First-principles data

Q: What does ωB97M-V/SMD//B3LYP-D4 give for the Si-Ge bond-breaking step in wet etching of SiGe (modeled by the Si(GeH3)2F-GeH3 cluster) by liquid water (3 additional explicit water molecules, pure water, associative mechanism) (remark: this method missed its lab check; ωB97M-V's barriers for Ge and SiGe are far above those from measured etch rates)?
A: The gas-phase electronic energy component of the Gibbs free energy of activation at 25 °C is 95.5 kJ/mol, the contribution of implicit solvation to the free energy of activation at 25 °C is -61.0 kJ/mol, the zero-point energy contribution to the Gibbs free energy of activation at 25 °C is 0.8 kJ/mol, the thermal enthalpy contribution to the Gibbs free energy of activation at 25 °C is -1.1 kJ/mol and the -TΔS term in the Gibbs free energy barrier at 25 °C is 47.3 kJ/mol.

Q: What does r2SCAN+rVV10 give for a brookite TiO2 supercell of 8 formula units with 1 Ti replaced by Be and 1 O removed (most stable configuration found, fully relaxed cell) (remark: this method missed its lab check; the brookite cell is partly reconstructed; these methods wrongly put other TiO2 phases below rutile; the brookite cell's phonons weren't tested)?
A: The relative energy (rutile = 0) is -14.2 meV per formula unit.

Q: What does PBEsol ΔSCF on r2SCAN geometries give for an Ir-for-Zn substitution (IrZn) in wurtzite OZn (P6_3mc) (charge +3, atom: Zn with 3 O at 1.90 Å, 5.3 Å from the defect) (remark: such values missed their lab check, which had only other elements)?
A: The Zn 2p core-electron binding energy shift (ΔCEBE) relative to the pristine lattice is 1.57 eV.

Task: estimate the RPBE ΔSCF on r2SCAN+rVV10 geometries result for a C atom (bonded to O and Co, and to 2 Ru and Al of the surface; one of 2 alike) of intact adsorbed Co(CO)3(NO) on clean RuAl(110) slab (adsorption density 1.00 nm⁻²) (remark: not checked against measurements; at best metastable, as a reacted form is lower).
Answer: carbon 1s binding energy plus the work function of the adsorbate-free surface, relative to the 1s binding energy of carbon bonded to oxygen and cobalt in Co(CO)3(NO) vapor -3.62 eV